Calculated properties

m-zirconium(IV) oxide, H in an interstitial position, charge +1, no free-carrier scattering, 1e20 defects/cm³, 300 K, relaxation-time approximation by HSE06 (partly with r²SCAN force constants) + T-matrix and Boltzmann transport (remark: the same calculation in r2SCAN missed its lab check on dopants that give free carriers; the defect's scattering is probably a little low; the host's anharmonic force constants fit less well than usual) → phonon mean free path (below which 50% of the heat is carried) 27 nm